Computed values

formula & symmetry & method & work function [eV] \\
\hline
Ti$_5$Ir$_3$ (111) & #123 & r²SCAN & 4.13 \\
BaPd$_2$Sb$_2$ (112) & #139 & r²SCAN+rVV10 & 3.85 \\